DFT results

r2SCAN meta-GGA gives the gold copper fluoride AuCuF₆ [P2₁/c, No. 14] a heat of formation of -1.34 eV/atom.
HSE06 hybrid DFT gives LaRhNiAl₂ intermetallic [P4/nmm, No. 129] (remark: doubtful: it includes the strain energy of another functional's geometry) a heat of formation of -0.84 eV/atom.
DFT (PBEsol) gives the francium lutetium sulfide FrLuS₂ [R-3m, No. 166] a heat of formation of -1.80 eV/atom.
PBEsol+D3 predicts that Cs₂AgBiI₄Br₂ [I4/mmm, No. 139] (remark: doubtful: it includes the strain energy of another functional's geometry) has a heat of formation of -1.25 eV/atom.